## tetragonal Ga8 Mg2 Zn1 in #123
DFT-r2SCAN results
volume: 17.9 Å³/atom

## triclinic C9H19NO7 in #1
r2SCAN+rVV10 results
shear modulus: 7.5 GPa
Young's modulus: 20.0 GPa
Poisson ratio: 0.33
density: 1.50 g/cm³
hydrostatic bulk modulus: 18.8 GPa
universal anisotropy index: 2.6